Calculated properties

formula & symmetry & system & method & remark & result \\
\hline
Hf₅N₄ & I4/m, tetragonal & -2.4% biaxial strain in the (110) plane & mBEEF & doubtful: the k-mesh, or the interpolation on it, may be too coarse & electronic density of states near the Fermi level (within about 0.2 eV) 0.437 states/eV per atom \\
Nb₂Si₁₀TaV₂ & I4/mmm, tetragonal & at 7.5 GPa & DFT-LDA & - & electronic density of states near the Fermi level (within about 0.4 eV) 0.372 states/eV per atom \\
Bi₄ScSe₇ & P3̄m1, trigonal & - & GFN1-xTB (tight binding) & - & C44 10.58 GPa; VRH Poisson's ratio 0.215 \\
C₂Mn₅ & C2/c, monoclinic & - & PET-OMat-S (machine-learned potential) & - & formation energy per atom -0.16 eV atom⁻¹ \\